DFT results

When Pd2Te3S (Cm) is calculated with r2SCAN+rVV10, the average volume per atom is 22.9 Å3/atom.
We ran r²SCAN on BTe (C2/m) and found that its average volume per atom is 22.4 Å3/atom.
When NbSbO5 (Cc) is calculated with HSE06, the average volume per atom is 11.8 Å3/atom.
When La2Si (P-62m) is calculated with r²SCAN, the average volume per atom is 29.4 Å3/atom.
We ran r2SCAN+rVV10 on Ca16Bi12Sc15NbS20 (#160) and found that its average volume per atom is 23.5 Å3/atom.
When Ba4AgAsSe2 (#123) is calculated with r2SCAN+rVV10, the average volume per atom is 36.8 Å3/atom.
When Ni2Cu5Sn4Sb4 (#8) is calculated with r²SCAN, the average volume per atom is 19.1 Å3/atom.
We ran r2SCAN+rVV10 on KPtBi (#63) and found that its average volume per atom is 30.0 Å3/atom.
When Ta2FeCo5B2 (#127) is calculated with r²SCAN, the average volume per atom is 10.9 Å3/atom.
When Li8TlBi2GaO12 (P2) is calculated with r²SCAN, the average volume per atom is 10.1 Å3/atom.
When Cs2BeTi3O8 (#7) is calculated with r²SCAN, the average volume per atom is 18.2 Å3/atom.
When Zr7RhInAl (P4mm) is calculated with r²SCAN, the average volume per atom is 21.3 Å3/atom.